DFT results

HISS predicts that LaGdCo₆B₄ in P6/mmm, no. 191 has an electronic density of states near the Fermi level (within about 0.4 eV) of 0.158 states/eV per atom, a degree of spin polarisation around E_F of 7.35 % and a largest on-site spin moment of 7.146 μ_B.

AM05 predicts that HfPd6In in P4/mmm has an electronic density of states near the Fermi level (within about 0.2 eV) of 0.409 states/eV per atom.

DFT (LDA) gives ZrCoBi in F-43m (+1% uniaxial strain along [110]) a strain-induced change in total energy of 0.990 meV/atom and a σ (uniaxial, tension positive) of 1.673 GPa.

BEEF-vdW predicts that KrH2 in P42/mnm (remark: without LO-TO splitting) has an ω_max(Γ) of 4457 cm⁻¹.

DFT (PBEsol) predicts that CaY2GeO6 in R-3 has an incompressibility of 120 GPa.

DFT (PBEsol) predicts that BaGaTaO₅ in C2/c, no. 15 has an orientationally averaged effective hole mass (harmonic average) of 2.773 m₀.

DFT (r2SCAN) predicts that ordered ZnS₀.₄Se₀.₆ in Imm2, no. 44 (uniaxial strain ε = +1.2% along [010]) (remark: without LO-TO splitting) has an ω_max(Γ) of 323 cm⁻¹.

PET-MAD-S 1.6 (machine-learned potential) predicts that Ag₂AlF₅ in Immm, no. 71 has a cell volume per atom of 12.9 Å³ per atom.

HSEsol+SOC predicts that Ta₂AuAl in Cmm2, no. 35 has an electronic density of states near the Fermi level (within about 0.2 eV) of 0.351 states/eV per atom and a Fermi velocity averaged over the Fermi surface of 5.089 10⁵ m/s.

LAK predicts that TaNb₂Au₆ in R-3m, no. 166 (remark: doubtful: it includes the strain energy of another functional's geometry) has an energy of mixing ΔE_mix (reference states: NbAu₂ and TaAu₂, both in space group P6/mmm) of -0.584 meV/atom.

DFT (PBEsol) gives YGa in Cmcm, no. 63 a speed of sound (shear waves, polycrystal) of 2.832 km s⁻¹ and an elastic-constant Debye temperature T_D of 328.1 K.

RS-DDH predicts that MgCd₂ZnTe₄ in Cm, no. 8 has a calculated bandgap of 2.01 eV.